Simulation summary

r²SCAN+rVV10 gives the reaction H2 → H* + H* (dissociative adsorption) on bare wurtzite ZnO(10-10) (1.34 nm² cell) (remark: a product with both H on O may be much lower; charges from the smooth valence density) a total Bader charge of the atoms that came from the gas (with the products adsorbed) of 0.27 e.
r²SCAN+rVV10 gives the etch step F2(g) → F (on 1 As) + F (on 1 Ga) (F2 breaking its F-F bond) on clean GaAs(110) (1.35 nm² cell) (remark: charges from the smooth valence density) a total Bader charge of the atoms that came from the gas (with the products adsorbed) of -1.40 e.
r²SCAN+rVV10 gives the etch step (*O)3Si(OH) + H2O(g) → (*O)2Si(OH)2 + *OH (H2O breaking the Si-O back bond, with a neighbouring group of the surface as the proton's relay) on α-cristobalite SiO2(101) with 4.9 NH2 per nm² (1.63 nm² cell) (remark: the surface is metastable, as it has a lower form; charges from the smooth valence density) a total Bader charge of the atoms that came from the gas (with the products adsorbed) of -0.38 e.
r²SCAN+rVV10 predicts that the reaction As(CH3)3(g) → As(CH3)2* + CH3* (dissociative adsorption; As(CH3)2 goes to the P atom and CH3 to the In atom) at the two atoms of one dimer (bare In and bare P) on clean mixed-dimer 2×4 reconstruction of InP(001) (2.77 nm² cell) (remark: charges from the smooth valence density) has a total Bader charge of the atoms that came from the gas (at the transition state) of -0.08 e and a total Bader charge of the atoms that came from the gas (with the products adsorbed) of -0.29 e.